Crystal, Case, Theory, Remark, ZPE correction to the forward barrier (H) [eV], "ZPE(TS) − ZPE(initial state), D isotope [eV]", Zero-point correction to the reverse barrier with hydrogen [eV], "Zero-point shift of the backward barrier, ²H [eV]", "Reaction ZPE change, products minus reactants, with ¹H [eV]", "ZPE(final state) − ZPE(initial state), D isotope [eV]"
a Ga dangling bond (backed by three N) near the interface of Al2SiO5 on GaN(0001), "0.9 Å into the GaN from interface 1, the Ga face, (0001), of GaN against Al2SiO5, total charge 0, reaction: Ga-H + H′2 → Ga-H′ + HH′", r2SCAN, one path at one site in one model; only H's modes are counted; not checked against measurements, -0.053, -0.037, -0.060, -0.042, 0.007, 0.005
"Si• with Ge, O and Si back bonds near the interface of HfO2/SiO2 on Si0.75Ge0.25(001) coherently strained to Si", "0.6 Å into the Si0.75Ge0.25 from interface 1, the upper (001) face of Si0.75Ge0.25 against SiO2, total charge -1, reaction: Si-H → bare Si + H in a nearby bond", r2SCAN, one path at one site in one model; the bonds that change differ from those named; only H's modes are counted; the same calculation in HSE06 missed its lab check, -0.130, -0.092, -0.112, -0.080, -0.018, -0.013